DFT results

According to r2SCAN, hydrogen adsorption system on fcc rhodium (100) with one adsorbed atom per cell (periodic surface cell of 116 Å²) has a d(Rh–H), mean over bonds between added atoms and substrate of 1.75 angstrom.